Calculated properties

Ba2PtBi2 [Immm] | PBEsol | mass density: 8.92 g/cm³ | DOS at EF: 0.31 per eV per atom
tetragonal PtPoI [P42/mmc] | r2SCAN+rVV10 | bandwidth of hyperbolic dispersion: 1.48 eV | CIELAB chroma C*ab: 11 | lightness in CIE L*a*b* colour space: 75 | colour coordinate a*: 4 | color coordinate b*: 10 | smallest principal plasma frequency ħω_p: 1.47 eV
monoclinic Si2O3F2 [Cc] | HSE06 | computed Eg (direct): 8.08 eV
LiBF4 [I41/amd] | r2SCAN | computed Eg: 10.11 eV
orthorhombic ScSI [Pmmn] | DD-r2SCANH with spin-orbit coupling | computed Eg: 2.82 eV
orthorhombic UZr2C3 [Immm] | r2SCAN | volume: 13.8 Å³ per atom
rhombohedral trinickel phosphide [R3] | PBEsol, from the Fermi surface | mean intraband plasma frequency: 1.65 eV
In2Te2Se [Cc] | r2SCAN+rVV10 | magnetic moment: 0.00 μ_B/atom
tetragonal Zr2Cu | r2SCAN | flat-surface solar absorptance: 38 % | ratio of the second-largest to the largest principal plasma energy: 1
tetragonal BaSrNb2O6 [P4/mmm] | r2SCAN | mass density: 6.25 g/cm³ | formation energy with respect to competing phases: 1 meV/atom | cohesion energy: 6.48 eV per atom | DOS at EF: 0.25 per eV per atom
tetragonal Mg2TiIr5B2 [P4/mbm] | PBEsol, Reuss's bound at 300 K | Reuss-averaged bulk modulus at 300 K (PBEsol): 229.5 GPa
trigonal Fe3Rh2Ga [P-3m1] | r2SCAN+rVV10, from the Fermi surface | mean intraband plasma frequency: 4.36 eV